DFT results

NbWSe2S2 (space group P3m1, trigonal), V_W⁰, 24 atoms per supercell by GFN1-xTB (tight binding) -> near-Fermi-level density of states (DOS, window half-width ≈ 0.4 eV) 0.823 states/eV per atom
inverse Heusler Mn2CoSi (space group F-43m), (110) surface, 4.0 Å film by LDA -> near-Fermi-level density of states (DOS, window half-width ≈ 0.2 eV) 0.778 states/eV per atom, spin polarization P close to the Fermi level -37.67 %, largest on-site spin moment 4.106 μ_B
HfPdSi(010) slab (space group Pnma, orthorhombic), 5.8 Å thick by PBEsol (remark: doubtful: it includes the strain energy of another functional's geometry) -> surface energy 2.5 J m⁻²
Al2NP(11-20) slab (space group R-3m, rhombohedral), 4.7 Å thick by PBEsol -> surface energy 1.2 J m⁻²
LaY (space group P63/mmc), (10-10) surface, 6.4 Å film by PBEsol (remark: doubtful: it includes the strain energy of another functional's geometry) -> surface energy 0.9 J m⁻²
Al3PSb2(100) slab (space group Imm2, orthorhombic), 4.2 Å thick by PBEsol -> calculated direct gap Eg,dir 1.669 eV
theta-TaN (space group P-6m2), neutral H interstitial, 36-atom cell by PBE -> near-Fermi-level density of states (DOS, window half-width ≈ 0.4 eV) 0.072 states/eV per atom
SnGeSeTe(11-20) slab (space group R3m, rhombohedral), 19.1 Å thick by MACE-MPA-0 (machine-learned potential) -> surface energy 0.3 J m⁻²
PdAg3 (space group I4/mmm), (100) surface, 10.3 Å film by LDA -> work function 4.9 eV
Mg2SnSiO6 (space group R3, rhombohedral) by MACE-MPA-0 (machine-learned potential) -> B0 155 GPa
WMo3S2Se6 (space group Cm, monoclinic), V_Se⁰ (site 5 of 6), 24-atom cell, μi = μi(pure element) by PET-OMat-S+D3(BJ) (machine-learned potential) -> defect formation enthalpy ΔHf 3.2 eV
2H-SiC(11-20) slab (space group P63mc, hexagonal), film thickness: 7.7 Å, termination: H by PBEsol -> VBM depth below vacuum 5.1 eV
InAl2As2Sb (space group Imm2) by PBEsol -> directionally averaged hole effective mass (harmonic mean) 0.120 mₑ
LaCoSi (space group P4/nmm), neutral H interstitial, 24-atom cell by PBE -> near-Fermi-level density of states (DOS, window half-width ≈ 0.4 eV) 0.678 states/eV per atom, spin polarization P close to the Fermi level 11.54 %, largest on-site spin moment 0.324 μ_B
Ru5Rh (space group Pmm2, orthorhombic), Pt_Ru (site 4 of 7), dopant: Pt, 5% by PBE -> a 2.727 Å, lattice parameter b 12.91 Å, cell parameter along the c axis 4.728 Å, average nearest-neighbor distance at the 12-coordinate dopant site 2.713 Å, relative change in mean atomic volume 0.541 %
Tl3Br2I (space group P-6m2, hexagonal) by PET-MAD-S 1.6 (machine-learned potential) -> single-crystal elastic constant C44 10.68 GPa, Hill-averaged Poisson ratio 0.351, speed of sound (longitudinal, polycrystalline) 1.991 km/s, vt (polycrystal) 0.955 km/s, θD from elastic constants 94.06 K
Mg4S2SeTe(11-20) slab (space group P3m1, trigonal), 6.3 Å thick by HSE06 -> VBM depth below vacuum 6.3 eV
tetragonal perovskite SrHfO3 by PBE -> mass per unit volume 7.516 g/cm3, mean nearest-neighbour (NN) spacing 2.193 Å, a 5.774 Å, cell parameter along the c axis 8.327 Å, mean bond length at the Hf site for 6-fold coordination 2.086 Å; vs experiment: SrHfO3 (orthorhombic perovskite, Pnma): density 7.6 g/cm³
Ag2Cd(001) slab (space group Immm, orthorhombic), 9.0 Å thick by PBE -> surface energy 0.8 J m⁻²
Cr23C6-type Ni23B6, Pd_Ni (next to 4 Ni), substituted fraction x = 1/23 by PET-OMat-S (machine-learned potential) -> substitutional energy -0.2 eV
Pd2Pt4Ge3 (space group Amm2, orthorhombic) by PBE -> a 3.662 Å, lattice parameter b 11.53 Å, cell parameter along the c axis 6.718 Å, mass per unit volume 14.18 g/cm3, mean nearest-neighbour (NN) spacing 2.532 Å, mean bond length at the Pd site for 11-fold coordination 2.846 Å
LuScSi2O7 (space group C2, monoclinic), Ca_Sc, substituted fraction x = 1/4 by PBEsol (remark: doubtful: a missing or small moment may come from starting with too little spin, or none) -> M_tot per cell 0.000 μ_B, largest on-site spin moment 0.000 μ_B
Zr2PtNi (space group P21/m, monoclinic) by PBE -> shortest interatomic contact 2.683 Å
alpha-PbF2(010) slab (space group Pnma, orthorhombic), 3.9 Å thick by PET-OMAD-S (machine-learned potential) -> surface energy 0.2 J m⁻²